Task: estimate the vdW-DF2 result for Al₂CdZr [P4/mmm, No. 123] (fixed ZrGaAl₂ cell).
Answer: θ_D from the mean sound velocity 422.5 K

Q: What does PBEsol give for In₂Rh₆SnTi₃ [Immm, No. 71]?
A: The θ_D from the mean sound velocity is 384.5 K.

Task: estimate the PBEsol result for CoCuSe₄Sn [Imma, No. 74].
Answer: θ_D from the mean sound velocity 285.4 K

Task: estimate the PBEsol result for As₂P₃TeY₆ [C2/m, No. 12].
Answer: θ_D from the mean sound velocity 375.8 K

Task: estimate the r2SCAN result for Fe₅Sc₄Zr [P4/mmm, No. 123] (at 6 GPa).
Answer: θ_D from the mean sound velocity 393.6 K

Task: estimate the PBEsol result for Al₅As₄InP₂ [P3m1, No. 156].
Answer: θ_D from the mean sound velocity 371.8 K and orientationally averaged effective hole mass (harmonic average) 0.305 mₑ

Task: estimate the LDA result for NaCl-type PuSb.
Answer: θ_D from the mean sound velocity 197.9 K

Task: estimate the PBEsol result for Cd₅SeTe₄ [I-4, No. 82].
Answer: θ_D from the mean sound velocity 163.4 K

Task: estimate the PBEsol result for HfPbRh [Pnma, No. 62].
Answer: θ_D from the mean sound velocity 211.8 K

Q: What does PBEsol give for GaNb [Pnma, No. 62]?
A: The θ_D from the mean sound velocity is 439.1 K.

Task: estimate the PBEsol result for CaH₆LuNa [P-6, No. 174].
Answer: θ_D from the mean sound velocity 455.9 K

Q: What does r2SCAN give for AsB₄Ga₂Sb₅ [Pmm2, No. 25]?
A: The θ_D from the mean sound velocity is 398.2 K.

Q: What does AM05 give for L21 Co₂GaTi?
A: The θ_D from the mean sound velocity is 476.1 K.

Q: What does r2SCAN give for C₄HfSi₃ [Amm2, No. 38]?
A: The θ_D from the mean sound velocity is 626.8 K.

Q: What does PET-OMAD-S (machine-learned potential) give for BaRuN3 [Cmcm]?
A: The θ_D from the mean sound velocity is 271.7 K.

Task: estimate the r2SCAN result for CrMo₆Nb [Cmmm, No. 65].
Answer: θ_D from the mean sound velocity 461.2 K